DFT results

With r²SCAN, we obtain for a (110) slab of Pt5Al (space group P4/mmm) (5.9 Å thin film) a surface energy σ of 1.91 J/m².

Calculations on a (10-10) slab of ZrCuAl (space group P-62m) (22.7 Å thin film) with HSEsol (remark: doubtful: it includes the strain energy of another functional's geometry) yield a surface energy σ of 2.34 J/m².

Calculations on the (11-20) surface of SnGeSeTe (space group R3m) (6.3 Å film) with GGA-PBEsol yield a surface energy σ of 0.44 J/m².

Calculations on a (11-20) slab of Y2BiTe (space group R-3m) (10.9 Å thin film) with r²SCAN yield a surface energy σ of 0.86 J/m².

With HSE06, we obtain for a (110) slab of PtAu4Cu5 (space group P4/mmm) (7.9 Å thin film) (remark: doubtful: it includes the strain energy of another functional's geometry) a surface energy σ of 1.31 J/m².

Calculations on a (100) slab of MgHg2Te3 (space group Cmc21) (13.7 Å thin film) with LDA (remark: doubtful: it includes the strain energy of another functional's geometry) yield a surface energy σ of 0.21 J/m².

With r²SCAN, we obtain for a (100) slab of Ni7GaP2 (space group I4/mmm) (5.4 Å thin film) a surface energy σ of 1.86 J/m².

With r²SCAN, we obtain for a (010) slab of Sc3SiSe2 (space group Immm) (10.8 Å thin film) a surface energy σ of 0.66 J/m².

With PBEsol+U, we obtain for a (100) slab of VAlO3 (space group P21/m) (19.6 Å thin film) (remark: not the ground state; doubtful: it includes the strain energy of another functional's geometry) a surface energy σ of 1.81 J/m².

With HSE06, we obtain for a (10-11) slab of Ag2Cu3 (space group R-3m) (4.7 Å thin film) (remark: doubtful: it includes the strain energy of another functional's geometry) a surface energy σ of 1.06 J/m².

Calculations on a (100) slab of CaZn3Ga (space group I4mm) (4.2 Å thin film) with r²SCAN yield a surface energy σ of 1.01 J/m².

Calculations on a (110) slab of Zr2N2O (space group C2/m) (11.7 Å thin film) with MACE-MPA-0+D3(BJ) (machine-learned potential) yield a surface energy σ of 2.11 J/m².

With MACE-MPA-0 (machine-learned potential), we obtain for the (010) surface of La2ZnSi (space group P21/m) (8.2 Å film) a surface energy σ of 0.83 J/m².

With r2SCAN+D3(BJ)-ATM, we obtain for the (11-20) surface of RbScS2 (space group R-3m) (11.4 Å film) a surface energy σ of 0.65 J/m².

With GGA-PBEsol, we obtain for the (11-20) surface of CrWN2 (space group R3m) (8.5 Å film) (remark: not the ground state; doubtful) a surface energy σ of 2.05 J/m².

With PET-MAD-S 1.6 (machine-learned potential), we obtain for the (110) surface of Mo2C (space group Pnnm) (10.4 Å film) a surface energy σ of 2.91 J/m².